LAK on r2SCAN geometries predicts that an In atom (bonded to 5 O; to 6 O without the defect; 2.24 Å from the defect) at an O vacancy (charge 0; the missing O was bonded to 3 In and 1 Zn; nearest metals Zn at 1.6 Å, In at 2.0 Å, In at 2.2 Å, In at 2.4 Å and In at 3.6 Å) in amorphous In-Ga-Zn oxide (In:Ga:Zn = 5:1:3) (remark: such values missed their lab check, which had only other elements; a learned potential made the glass; it may ionize in a larger cell) has a C_Q(¹¹⁵In) of -211 MHz. DFT-LDA gives Al-substituted rutile TiO2 (16-f.u. supercell, 2 Al_Ti, 1 oxygen vacancy) (most stable candidate in the search, (101) layer of P1 symmetry locked in plane to the MoO2 lattice) (remark: not checked against measurements; the rutile cell can't hold a distortion that may lower it; for one orientation of the dopants) an E(strained) − E(stress-free) of 113.9 meV per formula unit, a mean biaxial stress (negative if compressive) of 11.7 GPa, a strain applied to the film plane via the basal-plane lattice parameter (tension positive) of 6.13 % and a film in-plane strain set through cell parameter c (positive in tension) of -5.30 %. r2SCAN+rVV10 predicts that a gain peak (mostly the symmetric C-H stretch of CH3 bonded to Si) in the infrared difference spectrum (after less before, reacting groups only, field normal to the surface, 20 cm-1 line width) of the step O-H* + SiMe3(OEt) → O-SiMe3* + EtOH on amorphous SiO2 surface model (OH coverage = 4.1 nm⁻²) (cell area 1.5 nm²) (remark: not checked against measurements; one small patch, and a learned potential made the glass; the product may have lower forms) has a per-cell gain in infrared absorption intensity, given as that of one equally tall line of 2.8 km/mol. PBEsol on HSE06 geometries gives F on O's site next to interstitial F in InGaZnO4 (space group P2/m) (Ga and Zn ordered in rows, charge +1, spin 1/2, on the O site with 2 Ga and 2 Zn at a mean 1.99 Å, about C1 symmetry, nucleus: O with 1 Ga at 1.90 Å and 2 Zn at 2.00 to 2.02 Å, 2.29 Å from the atom with the most spin) an isotropic ¹⁷O HFCC of -43.9 MHz, an anisotropic part b of the ¹⁷O hyperfine interaction (A∥ = a_iso + 2b) of -60.0 MHz, an e²qQ/h for ¹⁷O of -4.80 MHz and a net unpaired spin inside the atomic Voronoi polyhedron of 0.381 electrons. harmonic transition-state theory on rev-vdW-DF2 gives the reaction Ir(CH2CHCHCH2)(Cp)* + O* → Ir(Cp)* + CH2CHCHCH2O* on Ir(211) (remark: this method missed its lab check on barriers; the barrier may be far too high, as the path may not begin at the reactant's lowest pose; only an estimate, as no saddle converged) a log10 of the forward rate constant in site⁻¹ s⁻¹ at 200 °C and unit coverages of -10.0, a log10 of the forward rate constant in site⁻¹ s⁻¹ at 300 °C and unit coverages of -5.6, a log10 of the forward rate constant in site⁻¹ s⁻¹ at 400 °C and unit coverages of -2.6 and a log10 of the reverse rate constant in s⁻¹ at 300 °C, per site at unit coverages of -14.5. ωB97M-V with measured sublimation enthalpies and rev-vdW-DF2's formation energy of the solid predicts that the reaction 3 MoCl5(g) + 6 SiH3CH3(g) → Mo3Si(s) + 5 SiCl3CH3(g) + 17/2 H2(g) + CH4(g) (remark: this method missed its lab check) has a ΔH_298K for the reaction of -18.33 eV. r2SCAN+rVV10 predicts that a C atom (bonded to 3 H and C; one of 3 alike) of intact adsorbed tBuCOOH on bare Mo(110) (coverage 0.89 per nm²) has a shortest C–H bond of 1.09 Å, a length of the longest carbon–hydrogen bond of 1.10 Å, a length of the C–C bond of 1.53 Å and a height above the topmost non-hydrogen atom of the adsorbate-free surface of 3.3 Å. CCSD(T)//ωB97X-D3(BJ) predicts that the gas-phase dissociative ionization e⁻ + Mo(NtBu)H → MoH⁺ + NtBu + 2 e⁻ (remark: not checked against measurements; a large triples correction) has a thermodynamic threshold (T = 0 K) of 11.98 eV. r2SCAN-D4//ωB97X-D3(BJ) gives the loss of OAc from Rh(NH2)(OAc)2 to give Rh(NH2)(OAc) in the gas phase (remark: not checked against measurements) a bond dissociation energy at 0 K of 3.26 eV. HSE06 hybrid DFT gives Ge on Zr's site next to a vacancy of O in monoclinic ZrO2 (space group P21/c) (in its lowest form at each charge) (remark: its two charges lie on unlike sites or axes; it may have changed its form; not checked against measurements) a defect level E(+2/0) − Ev, (001) biaxial strain of +2% of 3.001 eV. ωB97X-D3(BJ) predicts that gaseous ZrF3(NMe2)⁻ (doublet, anion of: (dimethylamido)trifluorozirconium) has a Hirshfeld spin population of the NMe2 group of 0.05. ωB97X-D3(BJ) predicts that gaseous B(O)Me⁺ (doublet, cation of: methyloxoboron) has a R_B–O of 1.311 Å, a R_B–C of 1.479 Å and a θ_C-B-O of 179 deg. r2SCAN-D4//ωB97X-D3(BJ) gives gaseous Co(allyl)(CO)2 (name: (allyl)dicarbonylcobalt) (remark: not checked against measurements) a vertical first electron affinity of 0.29 eV and a VDE (anion) of 2.18 eV. r2SCAN ΔSCF on r2SCAN+rVV10 geometries gives a surface Al atom (bonded to 6 Ru and 4 Al, and to F of the adsorbate; level with the adsorbate-free surface's top heavy atom) beside intact adsorbed BF3 on bare RuAl(110) (coverage 1.00 per nm²) (remark: its lab check passed, but had no case like this; its calibration, in a metal, may not carry over) an Al 2p3/2 core-level binding energy relative to EF (calibrated against one experimental peak) of 72.31 eV. PBE0-D3(BJ)//ωB97X-D3(BJ) predicts that the gas-phase ligand exchange MoO2Br2 + SiH2Cl2 → MoH(O)2Br + SiHBrCl2 (remark: not checked against measurements) has a 298 K reaction enthalpy of 48.4 kJ mol⁻¹. rev-vdW-DF2 with spin-orbit coupling gives a 5-layer stack of BN in Ab Ba Ac Ba Ab stacking (anion positions in capital letters, lowest atomic plane first) (remark: not checked against measurements) a calculated bandgap of 4.28 eV. ωB97M-V/SMD//B3LYP-D4 predicts that the sixth transition state in the aqueous cleavage of the Si-N bond of Si(OH)-NH at a corner of the cage Si4(NH)6, whose other corners bear H (a cluster model of silicon nitride) by water (helped by H3PO4) (3 further explicit waters, etchant at 1 mol/L, associative path; at this point: Si-N breaks) has a Wiberg bond order between the central Si and the leaving N of 0.20, a q_IAO(central Si) of 1.81 e and an intrinsic atomic orbital (IAO) charge of the departing nitrogen of -0.99 e. rev-vdW-DF2 gives CH2CCCHCHC* dissociation to CHCCCHCHC* + H* on the IrAl(110) surface exposing both Al and Ir (remark: this method missed its lab check) a reaction barrier measured from the adsorbed reactant of 1.25 eV. one-shot HSE06 on r2SCAN+rVV10 orbitals and geometries gives a free-standing ZrO2 slab (parent phase: monoclinic P21/c, orientation: (-111), cation layers: 6) (bare, doped with 1 Ti for Zr per 44 Å² cell, dopants in the second cation layer) (remark: not checked against measurements) an E_sol vs. TiO2 (rutile, consumed) and ZrO2 (monoclinic, released) of 0.456 eV per Ti. r2SCAN meta-GGA gives interstitial Rh in α-Al2O3 (space group R-3c) (net spin 2 μB at charge +1 and 1 μB at charge 0) (remark: such values missed their lab check) a FWHM at 0 K of the luminescence from hole capture by a centre of charge 0 of 0.64 eV. r2SCAN ΔSCF on r2SCAN+rVV10 geometries predicts that a C atom (bonded to H and 2 C, and to Ru of the surface; C-C 1.44 Å, C-surface Ru 2.17 Å; one of 2 alike) of intact adsorbed PhSH on bare Ru(0001) surface (coverage 0.99 × 10¹⁴ cm⁻²) (remark: not checked against measurements; at best metastable, as a reacted form is lower) has a core-level C 1s binding-energy shift (relative to C bonded to H and 2 C in gaseous PhSH, 1.39 and 1.39 Å from its heavy neighbours, after adding the adsorbate-free surface's work function) of -1.03 eV, an initial-state part of the C 1s shift (relative to C bonded to H and 2 C in gaseous PhSH, 1.39 and 1.39 Å from its heavy neighbours, after adding the adsorbate-free surface's work function) of 1.68 eV and a final-state (screening) part of the C 1s shift (relative to C bonded to H and 2 C in gaseous PhSH, 1.39 and 1.39 Å from its heavy neighbours, after adding the adsorbate-free surface's work function) of -2.71 eV. ωB97M-V without VV10//ωB97X-D3(BJ) gives gaseous WCl3(OH) (name: trichloro(hydroxo)tungsten) (remark: not checked against measurements) an average static electronic dipole polarizability of 13.4 Å3. r2SCAN with HSE06 band edges predicts that Ru at the La position (Ru(La)) in hexagonal La2O3 (space group P-3m1) (remark: less sure for a partly filled d or f shell; r2SCAN misplaces the host's 4f levels; the host's gap may be too narrow) has a (+3/+2) CTL above the VBM of 0.87 eV, a (+3/+2) CTL below the CBM of 4.41 eV, a (+2/0) CTL above the VBM of 2.20 eV, a (+2/0) CTL below the CBM of 3.08 eV, a (0/-1) CTL above the VBM of 3.14 eV and a (0/-1) CTL below the CBM of 2.14 eV. HSE06 on r2SCAN geometries gives an O atom (bonded to 1 Ga and 2 Zn; 2.90 Å from the defect) at an O vacancy holding one H (charge -1; as H on metal; the missing O was bonded to 2 In and 2 Zn; nearest metals Zn at 1.6 Å, In at 1.9 Å, Zn at 2.3 Å, In at 2.8 Å and Zn at 3.5 Å) in amorphous multicomponent oxide with In, Ga and Zn cations in a mole ratio of 1:1:2 (remark: such values missed their lab check; a learned potential made the glass; metals trap two of the electrons, and in HSE06 such forms are almost never as stable as charge +1) a ¹⁷O quadrupole coupling constant (C_Q) of 4.83 MHz. harmonic transition-state theory on r2SCAN+rVV10//rev-vdW-DF2 gives the reaction Si3H8* + F* → SiH3SiH2SiH2* + HF* on Si-terminated PtSi(011) (axes b < a < c) (remark: the same calculation in rev-vdW-DF2 missed its lab check on barriers; only an estimate, as no saddle converged) a log10 of the forward rate constant in site⁻¹ s⁻¹ at 200 °C and unit coverages of -5.9, a log10 of the forward rate constant in site⁻¹ s⁻¹ at 300 °C and unit coverages of -2.7, a log10 of the forward rate constant in site⁻¹ s⁻¹ at 400 °C and unit coverages of -0.5 and a log10 of the reverse rate constant in s⁻¹ at 300 °C, per site at unit coverages of 4.7. binary-encounter-Bethe (BEB) theory on Hartree-Fock orbitals with an ωB97M-V threshold gives gaseous Ni(OH) (name: hydroxonickel) (remark: not checked against measurements; Hartree-Fock's electronic state may differ from DFT's) a total electron ionization (EI) cross-section maximum of 5.02 Å² and an electron energy E_max at peak ionization cross section of 88 eV. r2SCAN+rVV10//rev-vdW-DF2 predicts that AlFI3(ads) → AlFI2(ads) + I(ads) on Al-terminated γ-TiAl(110) (remark: the same calculation in rev-vdW-DF2 missed its lab check; the slab's lower magnetic state isn't used) has a reaction barrier measured from the adsorbed reactant of 0.51 eV. r2SCAN+rVV10 gives polar Pca2₁ orthorhombic HfO2 (biaxial strain +1% in the (101) film plane, domain-wall-free polarization switching through the t-phase) (remark: this method missed its lab check; real films switch at far lower fields) an intrinsic coercive field from the maximum slope of the switching path, forward of 18.7 MV/cm and an ideal coercive field from the steepest point of the switching energy profile, backward of 18.6 MV/cm. HISS gives an O-vacancy defect with 2 added F near the interface of amorphous SiO2 on amorphous InGaZnO4, model 2 (z = 3.2 Å into amorphous InGaZnO4, with z = 0 at interface 1) (remark: one site in one model; a nearby site is lower; a lower state of another sort isn't counted; a lower structure may be missing; includes a wider rearrangement of the stack; not checked against measurements) a binding energy against dissociation into 2 free F atoms (positive = bound), at EF = EV of amorphous InGaZnO4 of 4.39 eV and a binding energy of 2 F relative to free atoms (positive = bound), with the Fermi level at midgap of amorphous InGaZnO4 of 7.95 eV. B3LYP-D4/C-PCM with no outer waters gives [ScF5(H2O)]2- in aqueous media (six-coordinate octahedral, total spin 0) a distance from the most positive H to its bonded O atom of 0.970 Å, a zero-point energy (ZPE) of 83.4 kJ mol⁻¹ and a CN(Sc) of 6. ωB97X-D3(BJ) predicts that the gas-phase oxidative-addition TS for RhCl(PF3) + SiH4 → RhH(SiH3)Cl(PF3) (elementary step 2/2, S = 1 spin surface) has a Si–H distance (bond broken in the reaction) of 3.49 Å, a MBO(Si–H) for the bond broken during the reaction of 0.00, a distance between the Rh and Si atoms that become bonded in the reaction of 2.31 Å, a rhodium-silicon bond order from Mayer analysis for the bond that the reaction forms of 1.00, a distance between the Rh and H atoms that become bonded in the reaction of 1.67 Å and a rhodium-hydrogen bond order from Mayer analysis for the bond that the reaction forms of 0.85. PBE0-D3(BJ)//ωB97X-D3(BJ) predicts that the gas-phase dissociative ionization e⁻ + AsMe2(NHMe) → AsMe2 + NHMe⁺ (rearranged) + 2 e⁻ (remark: not checked against measurements) has a thermodynamic threshold (T = 0 K) of 8.65 eV.